Computed values

Crystal	Space group	System	Theory	Remark	Isotropic hyperfine coupling constant of ¹⁷⁷Hf [MHz]	¹⁷⁷Hf anisotropic hyperfine parameter b (A∥ = a + 2b) [MHz]
monoclinic hafnium oxide	#14	Sr-C pair (Sr_Hf–C_O), charge -1, spin 1/2, on the O site with 3 Hf at a mean 2.08 Å, about C1 symmetry, nucleus: Hf with 7 O at 2.05 to 2.21 Å, 3.04 Å from the atom with the most spin	DD-PBE0 on HSE06 geometries	the isotropic part lacks core polarization	8.70	0.89